Calculated properties

Within B3LYP-D4/C-PCM with 12 explicit outer waters, [Ni(OH)(H2O)5]2+ in water (geometry: octahedral, multiplicity: 4) (remark: a ligand is largely a radical, so the oxidation state is only formal) is found to have a mean nickel–oxygen distance for coordinated OH⁻ of 1.926 Å, an average Ni–O distance to the coordinated water molecules of 2.095 Å, an average number of solute–outer water hydrogen bonds with the solute as donor of 11 and an average number of HBs accepted from the outer solvating waters of 3.